DFT results

According to HSE06 on r2SCAN geometries, an O atom (neighbours Zn at 2.00 Å (which has 3 O), In at 2.14 Å (5 O), In at 2.22 Å (5 O), Zn at 2.23 Å (5 O), Zn at 2.24 Å (5 O); 2.85 Å from the defect) at an O vacancy with one H 2.7 Å away (charge 0; as H on metal; the missing O was bonded to 1 In and 3 Zn; the metals nearest to the vacant site are Zn at 1.8 Å, Zn at 1.9 Å, Zn at 1.9 Å, In at 2.6 Å and In at 2.9 Å) in amorphous indium zinc oxide with an atomic In:Zn ratio of 1:2 (remark: a learned potential made the glass; it may ionize in a larger cell; this form is never the stable one in HSE06) has an integrated s spin density within the atom's PAW sphere of 0.005 electrons and a p-electron spin moment of the atom within its PAW sphere of 0.039 electrons.
According to r2SCAN, wurtzite GaN with Ca on 18.8% of the cation sites and compensating vacancies on 6.25% of the N sites (fully relaxed, single Ga39Ca9N45 SQS) (remark: not checked against measurements) has a clamped static relative permittivity perpendicular to the c axis of 11.25 and a clamped static relative permittivity along the c axis of 12.41.
According to LDA on r2SCAN+rVV10 geometries, an unsupported (111) nanosheet comprising 6 cationic layers of orthorhombic Pca21-Hf0.5Zr0.5O2 (polar c axis, alternate Hf and Zr layers, 1 × 2 in-plane cell, OH⁻/H⁺ passivation (2 of each, OH⁻ on the positive face, H⁺ on the negative face), 2 La-for-Hf substitution and 1 O vacancy per 91 Å² cell, dopants in the middle of the film) (remark: not checked against measurements; sensitive to the arrangement of H; its sign can depend on which middle layer the dopants took) has a change in the vacuum level difference across the slab relative to the undoped slab (positively polarised face minus negatively polarised face) of 0.01 eV.
According to transition-state theory on RPBE//r2SCAN+rVV10, the etch step (*O)SiF3 + H2O(g) → *OH + SiF3(OH)(g) (H2O breaking the last Si-O back bond; once the site has reacted with 2 HF) on amorphous SiO2 with 4.1 F per nm² (at the Si that starts bonded to F at 1.56, F at 1.57, F at 1.57 and O at 1.60 Å, whose 1.60 Å bond breaks, 1.45 nm² cell) (remark: r2SCAN+rVV10 missed its lab check on barriers; one patch of a glass that a learned potential made; one site of one small amorphous model; the surface is metastable, as it has a lower form) has a base-10 logarithm of the reaction rate in s⁻¹ per unoccupied site, starting from the gaseous reactant at 1 Torr and 25 °C of -18.3, a base-10 logarithm of the reaction rate in s⁻¹ per unoccupied site, starting from the gaseous reactant at 1 Torr and 250 °C of -9.7, a base-10 logarithm of the reaction rate in s⁻¹ per unoccupied site, starting from the gaseous reactant at 1 Torr and 600 °C of -5.1, a decadic logarithm of the barrier-crossing rate constant in s⁻¹ from the adsorbed state at 25 °C of -13.3, a decadic logarithm of the barrier-crossing rate constant in s⁻¹ from the adsorbed state at 250 °C of -2.7 and a decadic logarithm of the barrier-crossing rate constant in s⁻¹ from the adsorbed state at 600 °C of 2.9.
According to r2SCAN+rVV10, neodymium-doped ZrO2 in the polar Pca2_1 phase, Nd on 6.25% of cation sites with compensating V_O on 1.56% of O sites (polar-phase (111) in-plane lattice, ε∥ = -2%, this phase in its lowest-energy epitaxial orientation, single quasirandom Zr30Nd2O63 supercell) has a V per cation of 33.90 Å³ and an average in-plane stress (positive = tensile, negative = compressive) of -6.7 GPa.
At the r2SCAN-D4/SMD//B3LYP-D4 with 12 explicit outer waters level, [Hf(C2H4NO2)(OH)5]²⁻ + C2H5NO2 ⇌ [Hf(C2H4NO2)2(OH)4]²⁻ + H2O in water (ligand, in any protonation state: glycinate) (remark: not checked against measurements, and ωB97M-V/SMD's mean absolute error on binding constants is 2.5 log units) shows a base-10 logarithm of the equilibrium constant at 25 °C of -1.8.
At the optB86b-vdW on r2SCAN geometries level, Ta in solid solution in titanium monosilicide (TiSi) in Pnma, orthorhombic (chemical potentials bounded by the elemental phases or spontaneous vacancy formation, competing compounds not considered) (remark: the same calculation in r2SCAN missed its lab check) shows an equilibrium activation energy Q for diffusion via Ti vacancies in the Ti-rich limit, measured from its lowest-energy site of 7.02 eV and a Si-rich equilibrium activation enthalpy of diffusion via V_Ti, with its most stable site as the zero of energy of 5.48 eV.
According to ωB97M-V/C-PCM//B3LYP-D4, the aqueous cleavage of the Al-N bond of AlCl2(H2O)-NH2 (a cluster model of AlN) by HF (3 further explicit waters, etchant at 1 mol/L, a path on which the metal first binds the new group) (remark: this method missed its lab check; includes the metal's uptake of water; the metal may hold too few waters) has a ΔG of the reactant complex vs. separated reactants (25 °C) of -25.9 kJ/mol, an activation free energy from the separated reactants to the first transition state (Al–F bond formation) at 25 °C of 34.2 kJ/mol, a Gibbs energy with respect to the infinitely separated reactants of the intermediate with the bond intact and a new group other than water coordinated to the metal at 25 °C of -59.5 kJ/mol, a ΔG(TS2, Al–N cleavage + H transfer) vs. separated reactants at 25 °C of 1.9 kJ/mol and a ΔG of the product complex vs. separated reactants (25 °C) of -48.7 kJ/mol.
At the r2SCAN+rVV10 level, a single Sb adatom on bare ZrN(100) (remark: this method missed its lab check on barriers; the program warned about an electronic state) shows a ΔE_hop, easy direction of 0.849 eV.
According to harmonic transition-state theory on rev-vdW-DF2, the reaction AlH2(hfac)* → AlH(hfac)* + H* on Cu(111) (hfac: hexafluoroacetylacetonate) (remark: this method missed its lab check on barriers; a bond is so stretched that an adsorbate may be little more than its pieces; the saddle is mainly another motion than the bond's breaking) has a log10 of the forward rate coefficient in s⁻¹ at 200 °C of 12.8, a log10 of the forward rate coefficient in s⁻¹ at 300 °C of 12.9 and a log10 of the forward rate coefficient in s⁻¹ at 400 °C of 12.9.
At the r2SCAN+rVV10 level, the reaction Se-Se + HF → Se-F + H-Se of one molecule with one Se-Se bond in As2Se3 (amorphous) (at one 2.35 Å bond picked for a low transition state, for a low product and as typical, with the attacked Se bonded to 1 Se and 1 As, and the leaving Se to 1 Se and 1 As at an angle of 101° to the bond, at the transition state) (remark: a learned potential made the glass; other bonds change too; the highest of 2 saddles; the attacked bond doesn't fully break) shows a net charge on the attacked Se by Bader partitioning of 0.04 e, a Bader charge q(Se) of the leaving atom of 0.05 e, a Bader charge of the fluorine from the molecule of -0.73 e and a partial charge (Bader) on the transferred H of -0.02 e.
At the PBE0-D3(BJ)//ωB97X-D3(BJ) level, the gas-phase dissociative ionization e⁻ + AlMe2(iPr-amd) → AlMe(iPr-amd) + CH3⁺ + 2 e⁻ (iPr-amd: N,N'-diisopropylacetamidinato) (remark: not checked against measurements) shows a thermochemical threshold at 0 K of 13.52 eV.
According to r2SCAN+rVV10 on rescaled r2SCAN geometries, I bound to the Rh vacancy in rhodium aluminide (RhAl) in Pm-3m, cubic (I coordinated by 8 Al and 6 Rh, vacancy formation energy included, I referenced to I2 gas and removed Rh to elemental Rh) (remark: not checked against measurements) has a heat of solution without zero-point correction of 7.89 eV and a ZPE-corrected solution energy (ZPE from r2SCAN) of 7.90 eV.
According to harmonic transition-state theory on rev-vdW-DF2, the reaction Rh(Cp)* + O* → Rh* + cyclo[CH(O)CHCHCHCH]* on Rh(211) (remark: this method missed its lab check on barriers; an adsorbate's ring lies on the surface, and has nearly left its metal; the saddle is only one stage's, and another may be higher; a much lower path may exist; DFT didn't follow the whole path) has a log10(kf/s⁻¹) at 200 °C, per site at unit coverages of -11.0, a log10(kf/s⁻¹) at 300 °C, per site at unit coverages of -6.8 and a log10(kf/s⁻¹) at 400 °C, per site at unit coverages of -3.8.
At the r2SCAN+rVV10 level, the band of the O-H stretch of weakly hydrogen-bonded OH bonded to Ga and In (one mode per cell) at the reacting site after the step O-H* + O-Si(SiCl3)Cl2* → (O)2Si(SiCl3)Cl* + HCl (earlier: Si2Cl6 binds at O-H and loses Cl as HCl; SiCl3 = trichlorosilyl) on amorphous InGaZnO4 with 6.9 OH per nm² (1.2 nm² cell) (remark: such values missed their lab check in r2SCAN+rVV10; one small patch, and a learned potential made the glass; the product may have lower forms) shows a wave number (harmonic) of 3715 cm⁻¹ and a ν̃_harm with H replaced by ²H of 2704 cm⁻¹.
At the dielectric-dependent range-separated hybrid r2SCAN level, free-standing 2H-MoSe2 monolayer with an adsorbed Mg atom (remark: such values missed their lab check) shows an E(+1/+2) - E_VBM of -0.19 eV, an E_CBM - E(+1/+2) of 2.62 eV, an ε(+2/+1) vs. vacuum of -6.17 eV, an E(0/+1) - E_VBM of 1.36 eV, an E_CBM - E(0/+1) of 1.08 eV and an ε(+1/0) vs. vacuum of -4.63 eV.